Task: estimate the rev-vdW-DF2 result for the CCH2OH adsorbate on Ru(0001).
Answer: minimum adsorbate–surface C–Ru distance 1.99 Å, minimum adsorbate–surface O–Ru distance 2.39 Å, adsorbate C–C bond length 1.50 Å, C–H bond distance in the adsorbate 1.10 Å, C–O bond distance in the adsorbate 1.47 Å and O–H bond distance in the adsorbate 0.98 Å